Simulation summary

GaH₂NTe₄ in P1 / HSE06 with spin-orbit coupling / valence-band-edge valley splitting calculated with HSE06 147 meV / offset of the smallest direct gap above the band gap from the HSE06 hybrid functional with spin-orbit interaction 0.27 eV
BiO₂Tl in Pmm2 / HSE06 with spin-orbit coupling / valence-band-edge valley splitting calculated with HSE06 21 meV / offset of the smallest direct gap above the band gap from the HSE06 hybrid functional with spin-orbit interaction 0.18 eV
AgHg2Te2I in Cm / HSE06 with spin-orbit coupling / valence-band-edge valley splitting calculated with HSE06 0.000 meV / offset of the smallest direct gap above the band gap from the HSE06 hybrid functional with spin-orbit interaction 0.00 eV
BiBrO₂Pb in I4mm / HSE06 with spin-orbit coupling / valence-band-edge valley splitting calculated with HSE06 53 meV
AuGaP4 in C2221 / HSE06 with spin-orbit coupling / valence-band-edge valley splitting calculated with HSE06 0.000 meV / offset of the smallest direct gap above the band gap from the HSE06 hybrid functional with spin-orbit interaction 0.38 eV
As₂CdTe₅Tl₂ in P3m1 / HSE06 with spin-orbit coupling / valence-band-edge valley splitting calculated with HSE06 83 meV / offset of the smallest direct gap above the band gap from the HSE06 hybrid functional with spin-orbit interaction 0.28 eV
Ba₂BiInSe₅ in Cmc2₁ / HSE06 with spin-orbit coupling / valence-band-edge valley splitting calculated with HSE06 27 meV / offset of the smallest direct gap above the band gap from the HSE06 hybrid functional with spin-orbit interaction 0.31 eV